Calculated properties

Within r2SCAN+rVV10, the etch step (*O)2SiF2 + CHF3(g) → (*O)SiF3 + *OCHF2 (CHF3 breaking the Si-O back bond) on OH-terminated α-quartz SiO₂(0001) (geminal silanols, 9.7 OH/nm²) (1.44 nm² surface cell) (remark: not checked against measurements) is found to have an adsorption energy before reaction (negative if bound) of -0.36 eV, a reaction energy (from the separated reactants to the product) of 1.30 eV and a reaction energy (from the separated reactants to the product, at the best site found) of 0.67 eV.

The reaction PH3(g) + H* → PH2* + H2(g) (exchange with a surface group; the two bonds swap partners) at a surface Si atom on H-terminated Si(001)-(2×1) under +1.5% in-plane strain (2.44 nm² surface cell) was studied in r2SCAN+rVV10 (remark: not checked against measurements), where its adsorption energy before reaction (negative if bound) equals -0.22 eV, its reaction energy (from the separated reactants to the separated products) equals -0.27 eV, its reaction energy (from the separated reactants to the adsorbed products, before desorption) equals -0.29 eV and its desorption energy of the gaseous product equals 0.03 eV.

Within r2SCAN+rVV10, the reaction O-GaMe2* + H2O → O-GaMe(OH)* + CH4 (co-reactant's ligand exchange; following O-H* + GaMe3 → O-GaMe2* + CH4; the grafted Ga is bonded to one O and one OH of the surface) on hydroxylated (0001) surface of wurtzite-type ZnO, bearing 5.6 bridging OH groups per square nanometre (1.08 nm² surface cell) (remark: not checked against measurements; the polar slab has an unscreened field) is found to have an adsorption energy before reaction (negative if bound) of -1.26 eV, a reaction energy (from the separated reactants to the separated products) of -1.32 eV, a reaction energy (from the separated reactants to the separated products, at the best site found) of -1.46 eV, a reaction energy (from the separated reactants to the adsorbed products, before desorption) of -1.61 eV and a desorption energy of the gaseous product of 0.29 eV.

The reaction SiH2Cl2(g) → SiH2Cl* + Cl* (dissociative adsorption) at the two atoms of one dimer (bare Si and bare Si) on otherwise H-terminated Si₀.₇₅Ge₀.₂₅(001)-(2×1), coherently strained to Si (−1.0% strain) (2.36 nm² surface cell) was studied in r2SCAN+rVV10 (remark: not checked against measurements; one random arrangement of the alloy), where its adsorption energy before reaction (negative if bound) equals -0.38 eV and its reaction energy (from the separated reactants to the product) equals -2.38 eV.

The etch step CF3I(g) → CF3 (on 1 O and 2 Sr) + I (on 2 Sr) (CF3I breaking its C-I bond) on bare tetragonal SrTiO3(001), SrO-ended (1.21 nm² cell) was studied in ωB97M-V//r2SCAN+rVV10 (remark: not checked against measurements), where its adsorption energy before reaction (negative if bound) equals -0.80 eV and its reaction energy (from the separated reactants to the product) equals -3.76 eV.

The etch step CF4(g) → CF2 (on 1 N) + 2 F (each on 1 Si) (CF4 breaking its C-F bond) on bare β-Si3N4(0001) (1.50 nm² cell) was studied in RPBE//r2SCAN+rVV10 (remark: not checked against measurements; the surface is metastable, as it has a lower form), where its adsorption energy before reaction (negative if bound) equals 0.32 eV and its reaction energy (from the separated reactants to the product) equals -3.72 eV.

The reaction Ge-H* + AlMe2(OiPr) → Ge-AlMe(OiPr)* + CH4 (ligand exchange on a hydrogen-ended surface) on H-terminated Ge(100)-(2×1) with one H per dimer atom (1.28 nm² surface cell) was studied in HSE06-D3(BJ)//r2SCAN+rVV10 (remark: not checked against measurements), where its adsorption energy before reaction (negative if bound) equals -0.76 eV, its reaction energy (from the separated reactants to the separated products) equals -1.19 eV, its reaction energy (from the separated reactants to the adsorbed products, before desorption) equals -1.43 eV and its desorption energy of the gaseous product equals 0.24 eV.

Within HSE06-D3(BJ)//r2SCAN+rVV10, the etch step (*Ge)GeF3 + HF(g) → *GeH + GeF4(g) (HF breaking the last Ge-Ge back bond; once the site has reacted with 2 HF) on 2×1-reconstructed Si₀.₅Ge₀.₅(100) surface, one H per dimer atom (1.22 nm² surface cell) (remark: not checked against measurements; one random arrangement of the alloy) is found to have an adsorption energy before reaction (negative if bound) of -0.36 eV, a reaction energy (from the separated reactants to the separated products) of 0.52 eV, a reaction energy (from the separated reactants to the adsorbed products, before desorption) of 0.18 eV and a desorption energy of the gaseous product of 0.34 eV.

The reaction GaCl(g) + H* → GaHCl* (insertion in a surface bond) at a surface Ga atom on H-terminated GaN(0001) (H-covered to 0.75 monolayer, 1.05 nm² periodic surface cell) was studied in ωB97M-V//r2SCAN+rVV10 (remark: not checked against measurements), where its adsorption energy before reaction (negative if bound) equals -1.72 eV and its reaction energy (from the separated reactants to the product) equals -1.63 eV.

The reaction AlCl3 → AlCl2* + Cl* (dissociative adsorption) on bare α-Al2O3(0001) (1.37 nm² cell) was studied in RPBE//r2SCAN+rVV10 (remark: not checked against measurements), where its adsorption energy before reaction (negative if bound) equals -4.11 eV.

Within HSE06-D3(BJ)//r2SCAN+rVV10, the reaction SiMe3(NMe2) → SiMe3* + NMe2* (dissociative adsorption) on bare bixbyite In2O3(111) (1.78 nm² cell) (remark: not checked against measurements) is found to have an adsorption energy before reaction (negative if bound) of -1.44 eV, a reaction energy (from the separated reactants to the product) of -2.16 eV and a reaction energy (from the separated reactants to the product, at the best site found) of -2.39 eV.

Within rev-vdW-DF2//r2SCAN+rVV10, the ligand transfer F* + AlCl(CH3)2 → CH3* + AlFCl(CH3), which hands CH3 to a top Al atom (originally bonded to 6 F) on six-coordinate site of α-AlF₃(011̄2) (1.92 nm² surface cell) (remark: not checked against measurements) is found to have an adsorption energy before reaction (negative if bound) of -1.92 eV, a reaction energy (from the separated reactants to the separated products) of 0.08 eV, a reaction energy (from the separated reactants to the adsorbed products, before desorption) of -2.38 eV and a desorption energy of the gaseous product of 2.46 eV.